First-principles data

r²SCAN gives Si transport along the Σ11 (113)/[1$\bar{1}$0] symmetric tilt grain boundary in face-centred cubic Rh (remark: this method missed its lab check) an activation energy including any defect formation (along [1-10]) of 2.59 eV, an activation energy including any defect formation (along [33-2]) of 2.75 eV, an activation energy in the easiest direction minus the bulk's of -0.27 eV and an activation energy in the easiest direction minus the bulk's, plus the segregation energy of -0.56 eV.

r²SCAN predicts that N transport along the (10$\bar{1}$3)/[1$\bar{2}$10] symmetric tilt grain boundary in hexagonal close-packed Ru (remark: this method missed its lab check) has an activation energy including any defect formation (along [1-210]) of 1.35 eV, an activation energy including any defect formation (along [30-3-2]) of 2.21 eV, an activation energy in the easiest direction minus the bulk's of 0.35 eV and an activation energy in the easiest direction minus the bulk's, plus the segregation energy of -1.00 eV.

RPBE predicts that Cl transport along the Σ11 (113)/[1$\bar{1}$0] symmetric tilt grain boundary in face-centred cubic Ir (remark: the same calculation in r2SCAN missed its lab check) has an activation energy including any defect formation (along [1-10]) of 2.25 eV, an activation energy including any defect formation (along [33-2]) of 3.03 eV, an activation energy in the easiest direction minus the bulk's of -0.73 eV and an activation energy in the easiest direction minus the bulk's, plus the segregation energy of -1.74 eV.